At the r2SCAN level, the (001) facet of monoclinic ScSbS3 [P2_1/m] shows an ionization potential (IP) of 5.83 eV.

At the r2SCAN level, the (310) facet of orthorhombic GaZnAgTe3 [C222_1] shows an ionization potential (IP) of 5.30 eV.

At the r²SCAN+rVV10 level, the (100) facet of massicot (PbO) shows an ionization potential (IP) of 5.00 eV.

According to r2SCAN, the (001) surface of PbFCl-type LaSeF [P4/nmm] has an ionization potential (IP) of 6.41 eV.